Simulation summary

The (001) facet of Ta-Nb compound Ta3Nb8 in #12 (12.4-Å-thick slab) was studied in r2SCAN+SOC (remark: doubtful: it includes the strain energy of another functional's geometry), where its surface formation energy equals 2.7 J/m2. The (110) facet of Ta-Mn-Co compound TaMnCo2 in #225 (6.2-Å-thick slab) was studied in HISS (remark: doubtful: it includes the strain energy of another functional's geometry), where its surface formation energy equals 2.7 J/m2. Within r2SCAN+SOC, the (0001) facet of metallic rhodium (Rh) in #166 (6.5-Å-thick slab) is found to have a surface formation energy of 2.1 J/m2. Within r2SCAN, the (010) surface of CoPTe in P21/c (11.5 Å film) is found to have a surface formation energy of 1.1 J/m2. The (100) facet of Ta-Mo compound Ta7Mo in #139 (4.6-Å-thick slab) was studied in r2SCAN, where its surface formation energy equals 2.7 J/m2. The (100) facet of Sr-La-Sn compound SrLa2Sn2 in #127 (4.5-Å-thick slab) was studied in r2SCAN, where its surface formation energy equals 0.9 J/m2. The (10-10) facet of Hf2NiAsP in #194 (9.8-Å-thick slab) was studied in LDA (remark: doubtful: it includes the strain energy of another functional's geometry), where its surface formation energy equals 2.2 J/m2. The (010) facet of Ba2InPbP (barium indium lead phosphide) in #11 (9.5-Å-thick slab) was studied in r2SCAN, where its surface formation energy equals 0.6 J/m2. Within MACE-MPA-0 (machine-learned potential), the (100) facet of U-Co-In compound U2Co2In in #127 (14.6-Å-thick slab) is found to have a surface formation energy of 1.6 J/m2. Within r2SCAN, the (110) facet of Mg-Ag-In compound Mg4AgIn5 in #123 (6.8-Å-thick slab) is found to have a surface formation energy of 0.6 J/m2. The (100) facet of BaSrZr2O6 (barium strontium zirconium oxide) in #121 (8.7-Å-thick slab) was studied in PBEsol, where its surface formation energy equals 1.2 J/m2. The (110) facet of Hf2NiC (hafnium nickel carbide) in #63 (16.4-Å-thick slab) was studied in MACE-MPA-0 (machine-learned potential), where its surface formation energy equals 2.3 J/m2. Within PET-OMat-S (machine-learned potential), the (110) surface of Ir4RhAl5 in P4/mmm (6.3 Å film) is found to have a surface formation energy of 1.9 J/m2. Within PET-MAD-S 1.6 (machine-learned potential), the (010) facet of FrLi2As (francium lithium arsenide) in #59 (7.0-Å-thick slab) is found to have a surface formation energy of 0.4 J/m2. The (11-20) facet of Mg4IrRhGe2 (magnesium iridium rhodium germanide) in #187 (10.7-Å-thick slab) was studied in r2SCAN+SOC (remark: doubtful: it includes the strain energy of another functional's geometry), where its surface formation energy equals 1.3 J/m2. The (010) surface of Ru5Pt2 in Immm (5.7 Å film) was studied in PET-MAD-S 1.6 (machine-learned potential), where its surface formation energy equals 2.9 J/m2. Within WC, the (100) facet of Ba2MgF6 (barium magnesium fluoride) in #139 (4.0-Å-thick slab) (remark: doubtful: it includes the strain energy of another functional's geometry) is found to have a surface formation energy of 0.4 J/m2. The (100) facet of ordered Cd0.25Zn0.75O in #121 (9.4-Å-thick slab) was studied in SevenNet-l3i5 (machine-learned potential), where its surface formation energy equals 1.6 J/m2. Within r2SCAN, the (0001) facet of V-Au compound VAu3 in #194 (6.9-Å-thick slab) (remark: not the ground state) is found to have a surface formation energy of 1.0 J/m2. The (100) facet of FeCoHfSi2 (iron cobalt hafnium silicide) in #119 (7.5-Å-thick slab) was studied in BLYP (remark: doubtful: it includes the strain energy of another functional's geometry), where its surface formation energy equals 2.1 J/m2. The (11-20) facet of Ba-Sr-Pt-Zn compound BaSrPtZn in #160 (6.7-Å-thick slab) was studied in r2SCAN, where its surface formation energy equals 0.6 J/m2. Within PBEsol+D3(BJ), the (11-20) facet of Ba2CdZnO2S2 in #156 (4.1-Å-thick slab) (remark: doubtful: it includes the strain energy of another functional's geometry) is found to have a surface formation energy of 0.8 J/m2. The (11-20) facet of SrCuAs (strontium copper arsenide) in #187 (6.2-Å-thick slab) was studied in PET-OMat-S (machine-learned potential), where its surface formation energy equals 0.8 J/m2. The (110) facet of B1 uranium monoantimonide (8.6-Å-thick slab) was studied in MACE-MPA-0 (machine-learned potential), where its surface formation energy equals 1.1 J/m2.